{"compound": "SnSi5C2Ge4", "space_group": "P1", "method": "GFN1-xTB (tight binding)", "electronic density of states near the Fermi level (within about 0.4 eV) [states/eV per atom]": 0.258}
{"compound": "PdAgCu4Sn2", "space_group": "Pm", "system": "neutral Pd-on-Ag antisite, 32-atom cell", "method": "DFT-PBEsol", "electronic density of states near the Fermi level (within about 0.4 eV) [states/eV per atom]": 0.322}
{"compound": "Sc4ZrRh5", "space_group": "P4/mmm", "system": "substitutional tantalum impurity at the zirconium site (TaZr), on 1 of 4 sublattice sites", "method": "DFT (r2SCAN)", "electronic density of states near the Fermi level (within about 0.4 eV) [states/eV per atom]": 0.575}
{"compound": "Pt2Sn3", "space_group": "P6_3/mmc", "system": "substitutional tungsten impurity at the tin site (WSn) (10-fold site), 16.7% W doping", "method": "hybrid DFT (HSE06)", "electronic density of states near the Fermi level (within about 0.4 eV) [states/eV per atom]": 0.361}
{"compound": "MnGaGe", "space_group": "P4/nmm", "system": "substitutional copper impurity at the germanium site (CuGe), on 1 of 8 sublattice sites", "method": "WC", "electronic density of states near the Fermi level (within about 0.4 eV) [states/eV per atom]": 0.421, "degree of spin polarisation around E_F [%]": -17.09, "highest spin moment of any atom [μ_B]": 2.109}
{"compound": "Fe3Al (triiron aluminide)", "space_group": "P4/mmm", "system": "substitutional nickel impurity at the iron site (NiFe) (next to 2 Al and 12 Fe), on 1 of 24 sublattice sites", "method": "DFT-PBEsol", "electronic density of states near the Fermi level (within about 0.4 eV) [states/eV per atom]": 1.036, "degree of spin polarisation around E_F [%]": -24.43, "M_tot per cell [μ_B]": 47.98, "highest spin moment of any atom [μ_B]": 2.445}
{"compound": "AuCuSi2", "space_group": "P2/m", "system": "neutral silicon antisite on the gold site (SiAu), 32-atom host supercell", "method": "vdW-DF2", "electronic density of states near the Fermi level (within about 0.4 eV) [states/eV per atom]": 0.236}
{"compound": "Al8C3N4", "space_group": "R-3m", "system": "substitutional hydrogen impurity at the carbon site (HC) (4-fold site), on 1 of 9 sublattice sites", "method": "hybrid DFT (HSE06)", "electronic density of states near the Fermi level (within about 0.4 eV) [states/eV per atom]": 0.034}
{"compound": "HfTa4VC4", "space_group": "P2/m", "system": "neutral missing tantalum atom (Va_{Ta}) (site 1 of 2), 30-atom host supercell", "method": "DFT (r2SCAN)", "electronic density of states near the Fermi level (within about 0.4 eV) [states/eV per atom]": 0.361}
{"compound": "HfZr3S6", "space_group": "C2/m", "method": "AM05", "electronic density of states near the Fermi level (within about 0.4 eV) [states/eV per atom]": 0.401}
{"compound": "Sr2MgCd3Sb2Bi2", "space_group": "Cm", "method": "AM05", "electronic density of states near the Fermi level (within about 0.4 eV) [states/eV per atom]": 0.050}
{"compound": "La2Cu2O5", "space_group": "Pbam", "method": "HSE03", "electronic density of states near the Fermi level (within about 0.4 eV) [states/eV per atom]": 0.198}
{"compound": "FePd8", "space_group": "I4/mmm", "system": "neutral oxygen interstitial (O_{i}), 27-atom host supercell", "method": "DFT-PBEsol", "electronic density of states near the Fermi level (within about 0.4 eV) [states/eV per atom]": 1.098, "degree of spin polarisation around E_F [%]": -13.95, "highest spin moment of any atom [μ_B]": 3.363}
{"compound": "Zr6NbC7", "space_group": "R-3m", "system": "substitutional hafnium impurity at the zirconium site (HfZr) (site 1 of 3), on 1 of 18 sublattice sites", "method": "DFT-PBEsol", "electronic density of states near the Fermi level (within about 0.4 eV) [states/eV per atom]": 0.219}
{"compound": "TiMo3Se6Te2", "space_group": "Imm2", "method": "DFT (LDA)", "electronic density of states near the Fermi level (within about 0.4 eV) [states/eV per atom]": 0.457}
{"compound": "TiCoAl", "space_group": "I4mm", "system": "neutral missing aluminum atom (VAl), 27-atom host supercell", "method": "DFT-PBEsol", "electronic density of states near the Fermi level (within about 0.4 eV) [states/eV per atom]": 0.941}
{"compound": "NaCl-type indium monoarsenide", "system": "substitutional silicon impurity at the arsenic site (SiAs), 12.5% Si doping", "method": "PBEsol+D3", "electronic density of states near the Fermi level (within about 0.4 eV) [states/eV per atom]": 0.487}
{"compound": "Ca9In4N", "space_group": "P-1", "system": "neutral missing indium atom (VIn), 28-atom host supercell", "method": "hybrid DFT (HSE06)", "electronic density of states near the Fermi level (within about 0.4 eV) [states/eV per atom]": 0.540}
{"compound": "Ca4MgAg", "space_group": "P4/mmm", "method": "DFT-PBEsol", "electronic density of states near the Fermi level (within about 0.4 eV) [states/eV per atom]": 0.893, "shear modulus (VRH average) [GPa]": 13.30, "VRH Young's modulus [GPa]": 34.02, "elastic modulus C11 [GPa]": 42.90, "elastic modulus C12 [GPa]": 15.66, "elastic modulus C13 [GPa]": 19.79}
{"compound": "Zr3Ag3S8", "space_group": "R-3m", "system": "substitutional tin impurity at the zirconium site (SnZr), on 1 of 6 sublattice sites", "method": "DFT (r2SCAN)", "remark": "doubtful: the cells may differ in a second way, such as a distortion that only some of them made, so their differences needn't come from the stated change", "electronic density of states near the Fermi level (within about 0.4 eV) [states/eV per atom]": 0.221}
{"compound": "purple plague (gold dialuminide)", "system": "substitutional hafnium impurity at the gold site (HfAu), 12.5% Hf doping", "method": "hybrid DFT (HSE06)", "remark": "doubtful: the k-mesh, or the interpolation on it, may be too coarse", "electronic density of states near the Fermi level (within about 0.4 eV) [states/eV per atom]": 0.266}
{"compound": "Sr2AuGe3", "space_group": "Fmmm", "system": "neutral missing germanium atom (VGe) (site 2 of 2), 24-atom host supercell", "method": "optB88-vdW", "electronic density of states near the Fermi level (within about 0.4 eV) [states/eV per atom]": 0.350}
{"compound": "Mg5Sc6Al", "space_group": "Cmmm", "method": "DFT (LDA)", "electronic density of states near the Fermi level (within about 0.4 eV) [states/eV per atom]": 0.987}
{"compound": "Sc2Zr3Zn2", "space_group": "R3m", "system": "neutral missing zinc atom (VZn) (next to 6 Sc, 3 Zn and 2 Zr), 28-atom host supercell", "method": "DFT (LDA)", "electronic density of states near the Fermi level (within about 0.4 eV) [states/eV per atom]": 0.901}
{"compound": "Sr2RhCoSi2", "space_group": "P-4m2", "system": "neutral missing strontium atom (VSr), 24-atom host supercell", "method": "vdW-DF", "electronic density of states near the Fermi level (within about 0.4 eV) [states/eV per atom]": 0.575}
{"compound": "NiV2Se6", "space_group": "C2/m", "system": "Ti substituting for V, 1 in 6", "method": "DFT (LDA)", "electronic density of states near the Fermi level (within about 0.4 eV) [states/eV per atom]": 0.397}
{"compound": "Rh3CoAl4", "space_group": "P4/mmm", "method": "DFT (LDA)", "electronic density of states near the Fermi level (within about 0.4 eV) [states/eV per atom]": 0.346, "highest spin moment of any atom [μ_B]": 0.002}
{"compound": "CaCo5", "space_group": "P6/mmm", "system": "substitutional hafnium impurity at the calcium site (HfCa), on 1 of 6 sublattice sites", "method": "DFT (r2SCAN)", "electronic density of states near the Fermi level (within about 0.4 eV) [states/eV per atom]": 0.848, "degree of spin polarisation around E_F [%]": -69.10, "M_tot per cell [μ_B]": 51.06, "highest spin moment of any atom [μ_B]": 1.939}
{"compound": "Hf4NiSn", "space_group": "P4/mcc", "system": "substitutional germanium impurity at the tin site (GeSn), on 1 of 4 sublattice sites", "method": "hybrid DFT (HSE06)", "electronic density of states near the Fermi level (within about 0.4 eV) [states/eV per atom]": 0.706}
{"compound": "BaIn6AlGa", "space_group": "P4mm", "method": "MS-B86bl", "electronic density of states near the Fermi level (within about 0.4 eV) [states/eV per atom]": 0.472}
{"compound": "MnSnSb2O8", "space_group": "Cmmm", "system": "neutral oxygen interstitial (O_{i}), 24-atom host supercell", "method": "DFT-PBEsol", "remark": "not the ground state", "electronic density of states near the Fermi level (within about 0.4 eV) [states/eV per atom]": 0.167, "degree of spin polarisation around E_F [%]": 62.10, "M_tot per cell [μ_B]": 9.362, "highest spin moment of any atom [μ_B]": 3.836}
{"compound": "FeAl2Cd4", "space_group": "C2/m", "method": "DFT (r2SCAN)", "electronic density of states near the Fermi level (within about 0.4 eV) [states/eV per atom]": 0.398, "degree of spin polarisation around E_F [%]": -32.45, "highest spin moment of any atom [μ_B]": 2.217, "enthalpy of mixing ΔH_mix from the Cmcm end members FeAl6 and FeCd6 [meV atom⁻¹]": 114.4}